Calculated properties

- monoclinic ordered GeTe0.5S1.5 [C2], +0.5% uniaxial strain along [010]: GGA-PBEsol median energy of the optical transitions 4.498 eV, energy relative to the unstrained cell -0.005 meV/atom, uniaxial stress, positive in tension 0.097 GPa
- hexagonal TaPt5 [P-62m]: PET-OMAD-S (machine-learned potential) formation energy -0.5 eV per atom
- Cu3Li [Pm-3m]: optB86b-vdW bulk modulus 99 GPa
- orthorhombic InAl2B2BiSb4 [Imm2], +0.75% shear strain between [001] and [100]: GGA-PBEsol density of states within about 0.2 eV of the Fermi level 0.129 states/eV per atom, energy relative to the unstrained cell 0.173 meV/atom, shear stress 0.296 GPa